| crystal | system | functional | remark | result |
|---|---|---|---|---|
| amorphous In-Ga-Zn-O (In:Ga:Zn = 1:1:4) | In atom (bonded to 5 O at 2.09 to 2.21 Å), defect-free, quenched sample 5 | LAK on r2SCAN geometries | such values missed their lab check, which had only other elements; a learned potential made the glass | indium-115 quadrupolar coupling C_Q 251 MHz |
| amorphous In-Ga-Zn-O (In:Ga:Zn = 10:1:1) | In atom (bonded to 5 O; 3.85 Å from the defect) at an O vacancy holding one H (charge -1; as H on metal; the missing O was bonded to 4 In; nearest metals In at 2.0 Å, In at 2.5 Å, In at 2.5 Å, Ga at 2.7 Å and In at 3.2 Å) | LAK on r2SCAN geometries | such values missed their lab check, which had only other elements; a learned potential made the glass; it may ionize in a larger cell; metals trap two of the electrons, and in HSE06 such forms are almost never as stable as charge +1; includes a lasting rearrangement of the glass | indium-115 quadrupolar coupling C_Q 119 MHz |
| amorphous In-Zn oxide (In:Zn = 5:1) | In atom (neighbours O at 2.11, 2.16, 2.19 and 2.24 Å; H at 1.78 Å; nearest metal In at 3.17 Å; 1.78 Å from the defect) at an O vacancy holding two H (charge +2; as one H on metal and a hydroxyl; the missing O was bonded to 3 In; nearest metals In at 2.0 Å, In at 2.3 Å, In at 2.7 Å, Zn at 2.8 Å and In at 3.5 Å) | DFT (r2SCAN) | such values missed their lab check, which had only other elements; a learned potential made the glass | indium-115 quadrupolar coupling C_Q -279 MHz; η$_Q$ 0.42 |
| amorphous In-Ga-Zn-O (In:Ga:Zn = 3:1:1) | In atom (bonded to 6 O; 2.56 Å from the defect) at interstitial H (charge +1; as a hydroxyl; nearest metals In at 2.4 Å, Zn at 2.6 Å, In at 2.6 Å, In at 2.9 Å and Ga at 3.0 Å) | LAK on r2SCAN geometries | such values missed their lab check, which had only other elements; a learned potential made the glass | indium-115 quadrupolar coupling C_Q 270 MHz |
| amorphous InGaO_x (In/Ga = 1/2) | In atom (bonded to 6 O at 2.10 to 2.22 Å), defect-free, quenched sample 6 | LAK on r2SCAN geometries | such values missed their lab check, which had only other elements; a learned potential made the glass | indium-115 quadrupolar coupling C_Q 125 MHz |
| In$_2$O$_3$ (amorphous) | In atom (bonded to 5 O; to 6 O without the defect; 2.64 Å from the defect) at an O vacancy (charge 0; the missing O was bonded to 4 In; nearest metals In at 1.7 Å, In at 2.2 Å, In at 2.3 Å, In at 2.6 Å and In at 3.8 Å) | LAK on r2SCAN geometries | such values missed their lab check, which had only other elements; a learned potential made the glass; it may ionize in a larger cell; includes a lasting rearrangement of the glass | indium-115 quadrupolar coupling C_Q -325 MHz |
| amorphous In-Ga oxide (In:Ga = 2:1) | In atom (bonded to 5 O at 2.08 to 2.16 Å), defect-free, quenched sample 7 | r2SCAN with semicore states | such values missed their lab check, which had only other elements; a learned potential made the glass | indium-115 quadrupolar coupling C_Q 140 MHz |
| amorphous InZnO_x (In/Zn = 1/2) | In atom (bonded to 5 O; 3.18 Å from the defect) at an O vacancy holding two H (charge 0; as two H on metals; the missing O was bonded to 2 In and 2 Zn; nearest metals Zn at 1.9 Å, In at 2.4 Å, Zn at 2.6 Å, In at 2.8 Å and Zn at 3.0 Å) | LAK on r2SCAN geometries | such values missed their lab check, which had only other elements; a learned potential made the glass | indium-115 quadrupolar coupling C_Q 272 MHz |
| amorphous In-Ga-Zn oxide (In:Ga:Zn = 2:1:3) | In atom (bonded to 5 O and 1 H; to 6 O without the defect; 2.31 Å from the defect) at an O vacancy holding one H (charge +1; as H on metal; the missing O was bonded to 3 In and 1 Zn; nearest metals In at 2.0 Å, Zn at 2.3 Å, In at 2.4 Å, In at 2.5 Å and Zn at 2.8 Å) | HSE06 on r2SCAN geometries | such values missed their lab check, which had only other elements; a learned potential made the glass | indium-115 quadrupolar coupling C_Q 185 MHz |
| InGaZnO$_4$ (amorphous) | In atom (bonded to 5 O; 3.91 Å from the defect) at an O vacancy holding one H (charge -1; as H on metal; the missing O was bonded to 3 In and 1 Zn; nearest metals In at 1.7 Å, Zn at 1.7 Å, In at 2.1 Å, In at 2.5 Å and Ga at 3.6 Å) | HSE06 on r2SCAN geometries | such values missed their lab check, which had only other elements; a learned potential made the glass; it may ionize in a larger cell; metals trap two of the electrons, and in HSE06 such forms are almost never as stable as charge +1 | indium-115 quadrupolar coupling C_Q 293 MHz |
| amorphous In-Ga-Zn-O (In:Ga:Zn = 4:1:1) | In atom (bonded to 6 O; to 5 O without the defect; 2.50 Å from the defect) at interstitial H (charge +1; as a hydroxyl; nearest metals In at 2.5 Å, In at 2.6 Å, In at 2.6 Å, In at 2.7 Å and Ga at 2.8 Å) | LAK on r2SCAN geometries | such values missed their lab check, which had only other elements; a learned potential made the glass | indium-115 quadrupolar coupling C_Q -317 MHz |
| amorphous In-Ga-Zn-O (In:Ga:Zn = 3:2:1) | In atom (bonded to 4 O; to 6 O without the defect; 3.59 Å from the defect) at an O vacancy holding two H (charge 0; as two H on metals; the missing O was bonded to 2 In and 2 Ga; nearest metals Ga at 1.6 Å, Ga at 1.9 Å, In at 2.9 Å, In at 3.4 Å and In at 3.5 Å) | DFT (r2SCAN) | such values missed their lab check, which had only other elements; a learned potential made the glass; includes a lasting rearrangement of the glass | indium-115 quadrupolar coupling C_Q 249 MHz; η$_Q$ 0.25 |
| amorphous In-Zn oxide (In:Zn = 1:1) | In atom (neighbours O at 2.08, 2.08, 2.09 and 2.15 Å; nearest metal Zn at 3.27 Å; 1.75 Å from the defect) at an O vacancy (charge +2; the missing O was bonded to 4 In; nearest metals In at 1.7 Å, In at 2.5 Å, In at 2.7 Å, In at 2.7 Å and Zn at 3.5 Å) | DFT (r2SCAN) | such values missed their lab check, which had only other elements; a learned potential made the glass; the structure isn't a minimum in HSE06 | indium-115 quadrupolar coupling C_Q 204 MHz; η$_Q$ 0.57 |
| amorphous InGaO_x (In/Ga = 3/1) | In atom (bonded to 5 O; to 6 O without the defect; 2.23 Å from the defect) at an O vacancy (charge 0; the missing O was bonded to 3 In; nearest metals In at 1.6 Å, In at 2.2 Å, In at 2.6 Å, In at 2.8 Å and Ga at 3.0 Å) | HSE06 on r2SCAN geometries | such values missed their lab check, which had only other elements; a learned potential made the glass | indium-115 quadrupolar coupling C_Q -110 MHz |
| amorphous In-Zn oxide (In:Zn = 2:1) | In atom (bonded to 6 O; 2.82 Å from the defect) at interstitial H (charge -1; as a hydroxyl; nearest metals Zn at 2.1 Å, Zn at 2.4 Å, In at 2.7 Å, In at 2.8 Å and In at 2.9 Å) | DFT (r2SCAN) | such values missed their lab check, which had only other elements; a learned potential made the glass; it may ionize in a larger cell; metals trap two of the electrons, and in HSE06 such forms are almost never as stable as charge +1; the sign means little, as η is near 1 | indium-115 quadrupolar coupling C_Q -188 MHz; η$_Q$ 0.90 |
| amorphous InZnO_x (In/Zn = 1/3) | In atom (bonded to 5 O; 3.13 Å from the defect) at an O vacancy holding one H (charge -1; as H on metal; the missing O was bonded to 1 In and 3 Zn; nearest metals Zn at 1.9 Å, Zn at 2.0 Å, Zn at 2.1 Å, In at 2.2 Å and Zn at 3.1 Å) | DFT (r2SCAN) | such values missed their lab check, which had only other elements; a learned potential made the glass; it may ionize in a larger cell; metals trap two of the electrons, and in HSE06 such forms are almost never as stable as charge +1 | indium-115 quadrupolar coupling C_Q 248 MHz; η$_Q$ 0.84 |
| amorphous In-Ga-Zn-O (In:Ga:Zn = 5:1:3) | In atom (bonded to 6 O and 1 H; to 5 O without the defect; 1.92 Å from the defect) at an O vacancy holding one H (charge +1; as H on metal; the missing O was bonded to 2 In and 2 Zn; nearest metals In at 1.9 Å, Zn at 2.0 Å, Zn at 2.4 Å, In at 2.6 Å and Ga at 3.5 Å) | DFT (r2SCAN) | such values missed their lab check, which had only other elements; a learned potential made the glass | indium-115 quadrupolar coupling C_Q -162 MHz; η$_Q$ 0.27 |
| amorphous In-Ga-Zn-O (In:Ga:Zn = 1:4:1) | In atom (with a share of the trapped electrons; neighbours O at 2.23, 2.24, 2.28, 2.36 and 2.45 Å; nearest metal Zn at 2.61 Å; 3.31 Å from the defect) at interstitial H (charge -1; as a hydroxyl; nearest metals Ga at 2.3 Å, Ga at 2.5 Å, Ga at 2.5 Å, Ga at 2.9 Å and In at 3.3 Å) | LAK on r2SCAN geometries | such values missed their lab check, which had only other elements; a learned potential made the glass; metals trap two of the electrons, and in HSE06 such forms are almost never as stable as charge +1; includes a lasting rearrangement of the glass | indium-115 quadrupolar coupling C_Q -328 MHz; η$_Q$ 0.31 |
| amorphous In-Ga oxide (In:Ga = 1:5) | In atom (bonded to 6 O; 2.59 Å from the defect) at interstitial H (charge +1; as a hydroxyl; nearest metals Ga at 2.5 Å, In at 2.6 Å, Ga at 2.6 Å, Ga at 2.7 Å and In at 2.8 Å) | DFT (r2SCAN) | such values missed their lab check, which had only other elements; a learned potential made the glass | indium-115 quadrupolar coupling C_Q -277 MHz; η$_Q$ 0.87 |
| amorphous In-Ga-Zn-O (In:Ga:Zn = 2:1:1) | In atom (bonded to 6 O at 2.09 to 2.39 Å), defect-free, quenched sample 8 | LAK on r2SCAN geometries | such values missed their lab check, which had only other elements; a learned potential made the glass | indium-115 quadrupolar coupling C_Q -214 MHz |